Computed values

Formula	Space group	System	Functional	Result
ordered Sc₀.₆In₀.₄N	R3̄m, rhombohedral	-1.5% biaxial strain in the (0001) plane	PET-MAD-S 1.6 (machine-learned potential)	ΔE vs. the undeformed cell 7.866 meV atom⁻¹; half-trace of the in-plane stress tensor (compression negative) -7.280 GPa
ordered PbZr₀.₅Ti₀.₅O₃	R3m, rhombohedral	-3% uniaxial strain along [0001]	PET-MAD-S 1.6 (machine-learned potential)	ΔE vs. the undeformed cell 6.699 meV atom⁻¹; uniaxial normal stress (compression negative) -5.305 GPa